Calculated properties

## alpha-cristobalite SiO2 (101) surface carrying 4.9 × 10¹⁴ single silanols/cm², band of the umbrella of CH3 bonded to N (mixed with the antisymmetric deformation of CH3 bonded to N; 6 modes per cell) at the reacting site after the step La-O-H* + Hf(NMe2)4 → La-O-Hf(NMe2)3* + HNMe2 (earlier: LaCp3 binds at O-H and loses Cp as CpH, then H2O replaces the grafted group's Cp with OH, releasing CpH (twice)), 1.6 nm² surface cell
DFT-PBEsol results
remark: not checked against measurements; another conformer than in r2SCAN+rVV10; other bonds also changed, which the equation doesn't show; the product may have lower forms; rough, from few k-points
infrared intensity per cell, sum of the two in-plane polarizations: 22 km/mol

## bare Si(001)-2×1, band of the Si-H stretch of SiH bonded to three Si (one mode per cell) at the reacting site after the step GeH4(g) → GeH3* + H* (at the two atoms of one dimer (bare Si and bare Si)), 2.4 nm² surface cell
r2SCAN+rVV10 results
remark: not checked against measurements; the product may have lower forms
IR band intensity per simulation cell (electric field along the surface normal): 15 km/mol

## clean Ir(111), band of the bend of CH bonded to two C and Ir (mixed with the bend of CH bonded to two C and Pt; C-C stretch of CH bonded to two C and Pt; the highest in wavenumber of 6 such; one mode per cell) at the reacting site after the step Pt(MeCp)Me3 → Pt(MeCp)Me2* + Me*, 1.0 nm² surface cell
r2SCAN+rVV10 results
remark: not checked against measurements; other bonds also changed, which the equation doesn't show; the product may have lower forms
IR band intensity per simulation cell (electric field along the surface normal): 1.3 km/mol

## otherwise hydrogen-covered (11-20) face of 4H-SiC, band of the Si-H stretch of SiH bonded to three C (the lower in wavenumber of 2 such; one mode per cell) beside the reacting site before the step SiH4(g) → SiH3* + H* (at two bonded surface atoms (bare Si and bare C)), 1.1 nm² surface cell
DFT-PBEsol results
remark: not checked against measurements
IR band intensity per simulation cell (electric field along the surface normal): 24 km/mol

## clean Ru(0001), band of the rock of CH2 bonded to C and three Ru (one mode per cell) at the reacting site before the step Et* → CH2=CH2* + H* (earlier: Et is adsorbed alone), 1.0 nm² surface cell
r2SCAN+rVV10 results
remark: not checked against measurements
IR band intensity per simulation cell (electric field along the surface normal): 0.0 km/mol

## Si0.5Ge0.5(100) dimer row with OH on Si and H on Ge in every dimer, alternating side to side, band of the Si-O stretch of O bonded to Hf and Si (mixed with the Hf-O stretch of O bonded to Hf and Si; one mode per cell) at the reacting site after the step O-H* + HfCl4 → O-HfCl3* + HCl, 1.2 nm² surface cell
DFT-PBEsol results
remark: not checked against measurements; one random arrangement of the alloy; the product may have lower forms; rough, from few k-points
infrared intensity per cell, sum of the two in-plane polarizations: 360 km/mol

## amorphous InGaZnO4 with 6.9 OH per nm², band of the twist of SiH2 bonded to two O (mixed with the bend of OH bonded to two Zn; one mode per cell) at the reacting site after the step O-H* + O-SiH2(NHtBu)* → (O)2SiH2* + tBuNH2 (earlier: SiH2(NHtBu)2 binds at O-H and loses NHtBu as tBuNH2), 1.2 nm² cell
DFT-PBEsol results
remark: not checked against measurements; one small patch, and a learned potential made the glass; the product may have lower forms; rough, from few k-points
infrared intensity per cell, sum of the two in-plane polarizations: 22 km/mol

## hydroxylated α-Al2O3(0001), with 15.3 bridging OH per nm², band of the Al-O stretch of OH bonded to two Al (mixed with the Al-O stretch of OH bonded to two Al and Ti; the lower in wavenumber of 2 such; one mode per cell) at the reacting site after the step O-SiMe3* + TiCl4 → O-TiCl3* + SiMe3Cl (earlier: SiMe3(NMe2) binds at O-H and loses NMe2 as HNMe2), 1.4 nm² cell
DFT-PBEsol results
remark: not checked against measurements; the product may have lower forms; less sure, as it couples to atoms that were held; rough, from few k-points
infrared intensity per cell, sum of the two in-plane polarizations: 160 km/mol

## OH-covered monoclinic HfO2(-111) (2.3 terminal OH nm⁻², 2.3 bridging OH nm⁻²), band of the antisymmetric Hf-O stretch of O bonded to three Hf and Mo (mixed with the symmetric Mo-F stretch of F bonded to Hf and Mo; the 2nd highest in wavenumber of 3 such; one mode per cell) at the reacting site after the step O-MoF5* + H2O → O-MoF4(OH)* + HF (earlier: MoF6 binds at O-H and loses F as HF), 1.3 nm² surface cell
DFT-PBEsol results
remark: not checked against measurements; other bonds also changed, which the equation doesn't show; the product may have lower forms
IR band intensity per simulation cell (electric field along the surface normal): 2.3 km/mol

## (0001) face of beta-Si3N4 carrying 6.0 NH2 sites and 6.0 NH sites per nm², band of the symmetric Si-N stretch of NH bonded to two Si (mixed with the symmetric Si-O stretch of O bonded to C and Si; one mode per cell) at the reacting site after the step N-H* + SiPh(OMe)3 → N-SiPh(OMe)2* + MeOH, 1.5 nm² surface cell
rev-vdW-DF2 results
remark: not checked against measurements; the product may have lower forms
IR band intensity per simulation cell (electric field along the surface normal): 0.2 km/mol

## clean Mo(110), band of the up-and-down vibration of H bonded to three Mo (mixed with the in-plane vibration of H bonded to three Mo; the lower in wavenumber of 2 such; one mode per cell) at the reacting site after the step SiH3* → SiH2* + H* (earlier: SiH4 dissociates at its bond to H), 1.1 nm² surface cell
r2SCAN+rVV10 results
remark: not checked against measurements; the product may have lower forms
IR band intensity per simulation cell (electric field along the surface normal): 0.0 km/mol